Calculated properties

## hydrogen interstitial (H_i) in amorphous Ga-Zn oxide with Ga:Zn = 1:1, mean over 7 sites with 1 Ga + 1 Zn around the site
HSE06 results
remark: a learned potential made the glass; probably too shallow; leaves out levels buried in the valence band
EKS − E_CBM for the occupied H level, q = -1: -2.45 eV